Simulation summary

| formula | space group | case | functional | remark | result |
|---|---|---|---|---|---|
| LiTi4O8 | Cm | (110) surface | r2SCAN | - | surface energy per unit area 0.8 J m⁻² |
| Hf₆Zn₆B | Fd3̄m, no. 227 | non-spin-polarized | r2SCAN | - | mass density 11.13 g/cm^3; energy of cohesion 4.37 eV per atom; DOS at the Fermi level 0.69 per eV per atom |
| PrLu₈Y₇O₁₆(O₂)₈ | Cm, no. 8 | - | r2SCAN | 4f moments left out | magnetic moment 0.0 μB per atom |
| Rb₂HgSe₂ | Pbam, no. 55 | - | HSE06 | - | computed minimum direct band gap 2.71 eV |
| Ta4Ir | I4/m | (210) surface | r2SCAN | - | surface energy per unit area 2.8 J m⁻² |
| ZnZr8N4 | I4/m | - | r2SCAN | - | bulk modulus K 145 GPa |
| Pb11HgSn4Te16 | Cm | - | HSEsol | - | mass density 7.87 g/cm^3; ΔE vs. competing phases 22 meV per atom |
| TlAg3Cu4Al8Te16 | P1 | no spin | HSEsol | - | computed band gap 1.5 eV |